Computed values

At the r²SCAN level, hexagonal ordered Sc1.5In0.5N in P63/mmc, no. 194 shows a ρph(300 K) along the most conductive axis of 12.21 micro-ohm cm.
At the r²SCAN level, monoclinic Dy3Ge4Sm2 in P21/c, no. 14 shows a ρph(300 K) along the most conductive axis of 119.05 micro-ohm cm.